DFT results

DFT-PBEsol run on tetragonal Ti3MnFe2 (P4/mmm), at 4 GPa finished: net spin moment = 0.0 μB/atom
PBEsol+D3(BJ) run on trigonal Mg2Ga2Se5 (P-3m1) finished: theoretical E_g = 0.4 eV
DFT-PBEsol run on rhombohedral CdTlP3O6 (R3) finished: formation energy from the elements = -1.6 eV per atom
DFT-r2SCAN run on rhombohedral CrPtS2 (R-3m) (remark: doubtful: it relaxed to a cell whose proportions differ from the given one's by over 8%) finished: average DOS within approximately ±0.2 eV of the Fermi level = 0.417 states/eV per atom, average band velocity magnitude at E_F = 4.423 10⁵ m/s, spin polarization P close to the Fermi level = 20.75 %, largest atomic spin magnetic moment = 2.747 μ_B
DFT-r2SCAN run on monoclinic InGa2AlSb2As2 (Cm), -2% uniaxial strain along [001] finished: lowest zone-centre optic mode frequency (negative when imaginary) = 48.62 cm⁻¹
DFT-r2SCAN run on monoclinic La2Zr2O7 (lanthanum zirconate) (C2/m) finished: low-frequency dielectric constant = 12; vs measured: La2Zr2O7 (Fd-3m): static permittivity 25 (ceramic)
PBEsol+DMFT run on orthorhombic PbCu2O3 (Cmmm) finished: maximum PM-phase persistent d-shell moment = 0.785 μ_B, maximum instantaneous local moment of a d shell = 0.920 μ_B
HSE06+D3(BJ) run on trigonal ZrTiSnS6 (P3m1), +2% uniaxial strain along [11-20], other dimensions held finished: lowest zone-centre optic mode frequency (negative when imaginary) = 28.75 cm⁻¹
DFT-r2SCAN run on trigonal In2AlAs3 (P3m1) finished: theoretical density = 5.023 g/cm3, mean nearest-neighbor separation = 2.545 Å, lattice constant a = 4.215 Å, cell length c = 10.34 Å, average As-site bond length (4 nearest neighbors) = 2.584 Å
r2SCAN+D3(BJ)-ATM run on triclinic GaSbSSe3 (P1) finished: theoretical E_g = 1.6 eV
DFT-r2SCAN run on tetragonal In4SbPBi2 (I-4), +3% biaxial strain in the (001) plane, other dimensions held finished: lowest zone-centre optic mode frequency (negative when imaginary) = 37.45 cm⁻¹
HISS run on trigonal Pb2SnSe2Te (P-3m1), +4.5% biaxial strain in the (10-10) plane, other dimensions held finished: theoretical direct gap E_g,dir = 0.895 eV, strain-induced change in total energy = 40.62 meV atom⁻¹, direction-averaged in-plane stress σ_ip (positive for tension) = 4.338 GPa
optPBE-vdW run on LiBSnO4 (I-4) finished: elastic stiffness constant C33 = 104.3 GPa, elastic stiffness constant C44 = 49.43 GPa, Poisson's ratio (Hill) = 0.284, longitudinal sound velocity v_l (polycrystalline) = 5.729 km s⁻¹, speed of sound (shear waves, polycrystal) = 3.147 km s⁻¹, Debye characteristic temperature from elastic data = 463.2 K
DFT-PBEsol run on Pb2GeSSe2 (Imm2), on the lattice of Pb2SnSSe2 finished: lowest zone-centre optic mode frequency (negative when imaginary) = -96.16 cm⁻¹
DFT-PBEsol run on zinc-blende SiGe (F-43m), -0.5% uniaxial strain along [110] finished: theoretical direct gap E_g,dir = 1.616 eV
r2SCAN+rVV10+SOC run on tetragonal TaF4 (tantalum tetrafluoride) (I4/mmm), -2% biaxial strain in the (001) plane finished: average DOS within approximately ±0.2 eV of the Fermi level = 0.436 states/eV per atom, strain-induced change in total energy = 11.94 meV atom⁻¹, direction-averaged in-plane stress σ_ip (positive for tension) = -7.951 GPa
DFT-r2SCAN run on tetragonal NbTa4 (I4/mmm), on the lattice of NbW4 finished: ρλ along the c-axis = 4.770 10⁻¹⁶ Ω m²
DFT-HSE06 run on rhombohedral SbRuO3 (R3c) (remark: doubtful: it relaxed to a cell whose proportions differ from the given one's by over 8%) finished: average DOS within approximately ±0.4 eV of the Fermi level = 0.325 states/eV per atom, highest Γ-point phonon frequency of the simulation cell = 563.9 cm⁻¹
DFT-r2SCAN run on Ti2VAlN2 (Imm2) finished: formation energy from the elements = -1.0 eV per atom
DFT-r2SCAN run on tetragonal Mn2FePb (P4/mmm) finished: average DOS within approximately ±0.2 eV of the Fermi level = 0.656 states/eV per atom, average band velocity magnitude at E_F = 4.599 10⁵ m/s, spin polarization P close to the Fermi level = -42.87 %, largest atomic spin magnetic moment = 3.752 μ_B
DFT (LDA) run on tetragonal Cd2SSe (P-4m2), +4.5% biaxial strain in the (110) plane finished: cell volume per atom = 26 Å³ per atom
RPA@r2SCAN run on delafossite YCuO2 (R-3m) finished: formation energy from the elements = -2.7 eV per atom
PBEsol+DMFT run on tetragonal LuCoIrGe2 (I-4m2), -0.75% biaxial strain in the (001) plane finished: maximum PM-phase persistent d-shell moment = 0.118 μ_B, maximum instantaneous local moment of a d shell = 1.398 μ_B, quasiparticle mass enhancement 1/Z = 1.155
DFT-r2SCAN run on trigonal InGa3Sb3As (P3m1) finished: theoretical density = 5.498 g/cm3, mean nearest-neighbor separation = 2.614 Å, lattice constant a = 4.316 Å, cell length c = 14.31 Å, average Sb-site bond length (4 nearest neighbors) = 2.691 Å